Simulation summary

Within HSE06 on r²SCAN geometries, an O atom (bonded to 1 In and 2 Zn; 1.83 Å from the defect) at an O vacancy (charge +2; the missing O was bonded to 2 In, 1 Ga and 1 Zn; nearest metals In at 2.4 Å, In at 2.5 Å, Zn at 2.5 Å, Ga at 2.9 Å and Ga at 3.4 Å) in a-InGaZnO4 (cooling rate 3 K/ps) (remark: such values missed their lab check; a learned potential made the glass) is found to have a quadrupole coupling C_Q of ¹⁷O of 5.83 MHz.